{"compound": "Si-O hydrolysis step in acidic wet etching of SiO2 (modeled by the SiF3-OSi(OH)3 cluster) with aqueous H3O⁺", "system": "2 further explicit waters, etchant at 1 mol/L, associative path", "method": "ωB97M-V/SMD//B3LYP-D4", "remark": "this method missed its lab check; in ωB97M-V/SMD it lies below a neighboring minimum, so is no barrier from that side; probably too high, as the hydronium must stay beside the bond", "relative Gibbs energy of the third transition state (hydrogen transfer, 25 °C, separated reactants = 0) [kJ/mol]": 54.2, "ΔG(isolated reactants → H-transfer TS4) at 25 °C [kJ/mol]": 58.6}
{"compound": "HfZrO4", "space_group": "Pc", "system": "Y–La defect pair (YHf–LaZr), an ordered alloy, in its lowest form at each charge", "method": "HSE06", "remark": "not checked against measurements", "Ω_rel at q = 0 [Å³]": 20.9, "rate of change of formation energy with (001) in-plane biaxial tensile strain at charge 0 [meV/%]": -314, "dE_f/dε (uniaxial stress ∥ [100], tensile ε > 0, q = 0) [meV/%]": -99}
{"compound": "a single Ni adatom at a B step (with a triangular microfacet) of Os(0001)", "method": "transition-state theory on RPBE with r2SCAN+rVV10's prefactor", "remark": "the same calculation in r2SCAN+rVV10 missed its lab check on barriers", "periphery-diffusion hopping rate per path along the foot of the step at 25 °C [s⁻¹]": 4100, "periphery-diffusion hopping rate per path along the foot of the step at 100 °C [s⁻¹]": 180000, "periphery-diffusion hopping rate per path along the foot of the step at 250 °C [s⁻¹]": 1.4e+07, "periphery-diffusion hopping rate per path along the foot of the step at 400 °C [s⁻¹]": 1.5e+08}
{"compound": "K substituting for Ti in amorphous TiB2", "system": "mean over sites", "method": "RPBE on r2SCAN geometries", "remark": "not checked against measurements; a learned potential made the glass", "substitution energy relative to bulk K and bulk Ti [eV]": 6.45}
{"compound": "decomposition of SiBrCl* into SiBr* and Cl* over the Mo/Si-terminated (110) facet of MoSi2 in its tetragonal phase", "method": "harmonic transition-state theory on RPBE//rev-vdW-DF2", "remark": "the saddle is mainly another motion than the bond's breaking", "base-10 logarithm of the forward reaction rate constant in s⁻¹ at 200 °C": 8.1, "base-10 logarithm of the forward reaction rate constant in s⁻¹ at 300 °C": 8.9, "base-10 logarithm of the forward reaction rate constant in s⁻¹ at 400 °C": 9.4, "log10 of the reverse rate constant in s⁻¹ at 300 °C, per site at unit coverages": 7.3}
{"compound": "[Mn(H3SiO4)(OH)(H2O)4](aq)", "system": "octahedral, sextet, ligand bound by 1 O, protonated at O ×3; ligand, in any protonation state: silicate", "method": "B3LYP-D4/C-PCM with 12 explicit outer waters", "mean coordination bond length ⟨Mn–O_lig⟩ [angstrom]": 2.147, "Mn–O(H) bond length (avg.) [angstrom]": 2.116, "⟨r(Mn–OH2)⟩ [angstrom]": 2.297, "number of solute–H···OH₂ hydrogen bonds to the outer waters": 9, "number of H-bonds accepted by the solute from the outer waters": 6}
{"compound": "GaAs", "space_group": "F-43m", "system": "Au_Ga at the Ga core of the perfect 60° dislocation, Burgers vector 1/2⟨110⟩, line along ⟨110⟩, glide plane (111), core structure: glide set, with a 5/7 ring and a single period, one defect per 16.0 Å of line", "method": "r²SCAN", "remark": "not checked against measurements; includes the potential of a charged line, which depends on the cell", "0/-2 charge-state transition energy at the dislocation core, referenced to the bulk valence band edge [eV]": 0.36}
{"compound": "4H-SiC", "space_group": "P63mc", "system": "interstitial Rh atom (Rh_i), 4H polytype, charge +2, spin 1/2, about Cs symmetry, nucleus: C with 4 Si at 1.86 to 2.01 Å and 1 Rh at 2.22 Å, 2.22 Å from the atom with the most spin", "method": "PBEsol on HSE06 geometries", "A_iso(¹³C) [MHz]": 37.8, "b(¹³C) (where A∥ = a + 2b) [MHz]": 6.75, "net unpaired spin inside the atomic Voronoi polyhedron [electrons]": 0.072}